Simulation summary

r²SCAN gives Ba3P2O2Se6 (P-3m1, trigonal) a volume of 28.2 Å^3/atom.
r²SCAN gives ilmenite-type CaPbO3 (R-3) a volume of 14.5 Å^3/atom.
r²SCAN predicts that La2Fe3MoC4 (C222, orthorhombic) has a volume of 13.2 Å^3/atom.
PBEsol predicts that W2InGaO8 (Imm2) (at 6 GPa) has a volume of 11.0 Å^3/atom.
BEEF-vdW predicts that trinickel silicide (P63/mmc, hexagonal) has a volume of 10.9 Å^3/atom.
TPSSh predicts that TiRhCuSn (F-43m, cubic) has a volume of 15.2 Å^3/atom.
PET-OMat-S (machine-learned potential) predicts that CaLaPt4 (Immm, orthorhombic) has a volume of 22.5 Å^3/atom.
LDA predicts that Nb4Si3GeTe4 (I-42m, tetragonal) has a volume of 20.4 Å^3/atom.
PBEsol gives Rb3TaSe2Po2 (Fmm2, orthorhombic) a volume of 40.1 Å^3/atom.
SevenNet-0 (machine-learned potential) gives Hf3TiO8 (C2/m) (-0.8% biaxial strain in the (001) plane) a volume of 12.1 Å^3/atom.
LDA predicts that CoGeN2 (P63/mmc, hexagonal) has a volume of 9.9 Å^3/atom.
HSE06 gives TaNb2MoP4 (Pmm2, orthorhombic) a volume of 15.3 Å^3/atom.